DFT results

## amorphous 3:1:1 indium-gallium-zinc oxide, Ga atom (neighbours O at 1.83, 1.88, 2.03 and 2.14 Å; nearest metal In at 3.02 Å; 1.83 Å from the defect) at an O vacancy (charge +1; the missing O was bonded to 2 In and 1 Ga; nearest metals Ga at 1.8 Å, In at 2.0 Å, In at 2.9 Å, In at 3.3 Å and Zn at 3.3 Å)
DFT-r2SCAN results
remark: a learned potential made the glass; this form is never the stable one in HSE06
net s spin on the atom (in its PAW sphere): 0.052 electrons
net p spin on the atom (in its PAW sphere): 0.053 electrons
net d spin on the atom (in its PAW sphere): 0.006 electrons

## hydroxylated m-ZrO2(-111) with 4.5 × 10¹⁴ bridging OH/cm², bis(ethylcyclopentadienyl)ruthenium adsorbed on a full inhibitor layer of bis(dimethylamino)dimethylsilane (bound by SiMe2(NMe2)2 + H* → SiC4H12N* + C2H7N; 2.3 per nm²), less one molecule per cell,, A = 1.33 nm² per cell
r²SCAN+rVV10 results
shortest distance from the molecule's C to the surface's Zr: 3.24 Å
height of the precursor's Ru above the undisturbed layer's top heavy atom: 0.8 Å
net Bader charge of the adsorbed molecule: 0.01 e

## AlN(0001) with 3/4 ML NH2 and 1/4 ML NH3 on the top-layer Al atoms, bis(cyclopentadienyl)dimethylhafnium adsorbed, A = 1.00 nm² per cell
r²SCAN+rVV10 results
remark: the polar slab has an unscreened field
change in the cell's dipole moment on adsorption (positive if its positive end points outward): -0.27 e Å
zero-point correction to the adsorption energy: 0.01 eV
harmonic entropy of adsorption (250 °C, 1 bar): -178 J/(mol K)

## gallium nitride (GaN) [P63mc], ordered alloy formed by replacing 1 out of every 8 N atoms with Si, WZ structure, P3m1 Ga8N7Si cell, charge state q = 0, tension ∥ [0001], other σij = 0
DFT-r2SCAN results
transverse strain (perpendicular to the load and to [2-1-10], at 1% tensile strain): -0.2 %
transverse strain (perpendicular to the load and to [2-1-10], at 2.5% tensile strain): -0.5 %
transverse strain (perpendicular to the load and to [2-1-10], at 5% tensile strain): -0.9 %
transverse strain (perpendicular to the load and to [2-1-10], at 7.5% tensile strain): -1.2 %
transverse strain (perpendicular to the load and to [2-1-10], at 8.8% tensile strain): -1.3 %
transverse strain (perpendicular to the load and to [2-1-10], at 9.6% tensile strain): -1.4 %